Ba3SrB24 (P4/mmm) by r²SCAN → mean atomic volume 10.9 Å³/atom
Pt<sub>2</sub>PdYGe<sub>2</sub> (P-3m1) by r²SCAN → mean atomic volume 17.7 Å³/atom
BaCaF4 (P4/mmm) by r²SCAN → mean atomic volume 16.5 Å³/atom
RuTiAs (Ima2) by r²SCAN → mean atomic volume 14.8 Å³/atom
C12H11Cl3N3Ru (P-1) by r²SCAN+rVV10 → mean atomic volume 11.4 Å³/atom
GaSiF<sub>5</sub> (Immm) by r²SCAN → mean atomic volume 15.5 Å³/atom
TaCsSBr<sub>4</sub> (C2) by r²SCAN+rVV10 → mean atomic volume 32.2 Å³/atom
C8H10CdClN5O2S2 (P2_1, No. 4) by r²SCAN+rVV10 → mean atomic volume 10.8 Å³/atom
C<sub>10</sub>H<sub>12</sub>N<sub>2</sub>O<sub>2</sub> (P2<sub>1</sub>) by r²SCAN+rVV10 → mean atomic volume 8.4 Å³/atom
Al<sub>2</sub>MnLi<sub>3</sub>O<sub>6</sub> (P-1) by r²SCAN+U → mean atomic volume 9.6 Å³/atom
ZnNiY<sub>3</sub> (Fmmm) by r²SCAN → mean atomic volume 23.2 Å³/atom
CuCeBaTeSe<sub>2</sub> (Cmcm) by r²SCAN+rVV10 → mean atomic volume 29.8 Å³/atom